Simulation summary

formula, space group, system, method, remark, density of states within about 0.4 eV of the Fermi level [states/eV per atom]
RuCu₂Al₆, "Cmmm, no. 65", "Pb substitutional on Al (next to 2 Cu and 2 Ru), 8.33% Pb-doped", vdW-DF-cx, -, 0.448
Zn₃Si₂GeS₉, -, two-dimensional (2D) nanosheet, rSCAN, -, 0.210
CdSnGe₂Te₂, "R3m, no. 160", "neutral Te vacancy (next to 3 Sn), periodic cell with 24 atoms", rev-vdW-DF2, -, 0.485
Ti₃Nb₂CN₄, "Cm, no. 8", "Bi substitutional on Nb (next to 2 C and 4 N), 1 of 6 replaced", r2SCAN meta-GGA, -, 0.371
W₂MoN₃, "P6̄m2, no. 187", "neutral C interstitial, periodic cell with 24 atoms", MS2, -, 0.365
Na₃Hg, "I4/mmm, no. 139", "Lu substitutional on Na (next to 4 Hg and 4 Na), 1 of 24 replaced", SCAN, -, 0.473
Be₄ReGa, "F4̄3m, no. 216", "Ge substitutional on Ga, 1 of 8 replaced", DFT (PBEsol), -, 0.444
Li₂Sn₅, "P4/mbm, no. 127", -, r2SCAN meta-GGA, doubtful, 0.315